First-principles data

- isolated neutral Tc–In diatomic system, lowest electronic state found, head-on collision, by centre-of-mass energy: scalar-relativistic PBE0 (remark: not checked against measurements) distance of closest approach r0 at E = 1 eV 2.043 angstrom, distance of closest approach r0 at E = 3 eV 1.933 angstrom, distance of closest approach r0 at E = 10 eV 1.736 angstrom, distance of closest approach r0 at E = 30 eV 1.494 angstrom, distance of closest approach r0 at E = 100 eV 1.198 angstrom, distance of closest approach r0 at E = 300 eV 0.939 angstrom
- gaseous CH3NHCH2: ωB97X-D3(BJ) μ_tot 1.14 D
- tellurium-doped HfO₂ in the polar Pca2_1 phase, Te on 3.12% of cation sites, stress-free, one quasi-random Hf31TeO64 cell: DFT (PBEsol) (remark: not checked against measurements) average ion-clamped dielectric constant ε∞ 5.23
- cyclo[CCCHCHCHCH] adsorbed on Ir(211): RPBE//rev-vdW-DF2 (remark: the same calculation in rev-vdW-DF2 missed its lab check) formation energy ΔEf with respect to gaseous CH₄ and H₂ 7.42 eV